We ran PET-OMAD-S (machine-learned potential) on trigonal Zn2CdMgO4 in P3m1, No. 156 (-2% axial strain in the [11-20] direction) and found that its E_strain is 1.536 meV atom⁻¹ and its σ (uniaxial, tension positive) is -1.913 GPa.